Simulation summary

crystal; space group; case; method; remark; vacuum work function [eV]
NiSnO2Cl2; Pmm2; ultrathin sheet, 2-layer-thick film; rev-vdW-DF2; doubtful; 4.77
CsCl-type CoAl; -; (110) surface, d_slab = 6.0 Å; PBE; -; 4.83
B2CTe; R3m; ultrathin sheet, 2-layer-thick film; r2SCAN+rVV10+SOC; doubtful; 4.22
HfZr2S6; -; neutral S vacancy (next to 1 Hf and 2 Zr) in a sheet, 27-atom cell; PBEsol; -; 5.17
CoNiGeSi; P21/m; (001) surface, 5.8 Å film; LDA; -; 4.34
ordered Hf0.5Ti0.5SSe; -; ultrathin sheet, at an in-plane biaxial strain of -1.6%; PBEsol; -; 5.43
PtAl; -; (001) surface slab, thickness ~7 Å, Ge replacing the outermost Al atoms; r2SCAN; -; 4.67
ScAu3; P63/mmc; (0001) surface, 12.0 Å film; PBE; -; 4.37